Compound & Symmetry & Case & Functional & Remark & Surface energy γ [J/m²] \\
\hline
monoclinic ordered Cs$_{0.4}$Li$_{0.6}$Br & C2/m, #12 & (010) face, 8.7 Å slab & DFT-HSE06 & - & 0.12 \\
Ca3YZr2N6 & C2/m & (010) surface, 10.0 Å film & r²SCAN+D3(BJ) & - & 2.34 \\
L12 CrPt$_{3}$ & Pm$\bar{3}$m, #221 & (111) face, 4.5 Å slab & SevenNet-0 (machine-learned potential) & - & 1.34 \\
tetragonal Ag2 Mg1 Se4 Ti1 & I$\bar{4}$, #82 & (100) face, 8.9 Å slab & MACE-MPA-0 (machine-learned potential) & - & 0.26 \\
tetragonal Cs1 Cu1 F3 & P4/mbm, #127 & (100) face, 9.7 Å slab & r²SCAN+rVV10 & - & 0.44 \\
orthorhombic Bi2 Mg1 Sr2 & Cmc2$_{1}$, #36 & (100) face, 4.9 Å slab & DFT-PBEsol & - & 0.67 \\
tetragonal Hf1 Mo1 Si4 & P4/mmm, #123 & (110) face, 4.5 Å slab & DFT-PBEsol & - & 1.92 \\
tetragonal Cd3 S3 Te2 Zn2 & I$\bar{4}$m2, #119 & (100) face, 6.3 Å slab & PET-OMat-S+D3(BJ) (machine-learned potential) & - & 0.49 \\
monoclinic Au3 Ca1 Sn3 & P2$_{1}$/m, #11 & (110) face, 8.0 Å slab & DFT-PBEsol & - & 0.64 \\
trigonal Co2 Ru3 & P$\bar{3}$m1, #164 & (10$\bar{1}$0) face, 6.8 Å slab & DFT-PBEsol & - & 2.96 \\
MgZrZn2 & Fm-3m & (110) surface, 11.5 Å film & DFT-PBEsol & - & 1.35 \\
hexagonal Ge1 Pd1 Ti1 & P6$_{3}$mc, #186 & (11$\bar{2}$0) face, 8.4 Å slab & TM & doubtful: it includes the strain energy of another functional's geometry & 2.05 \\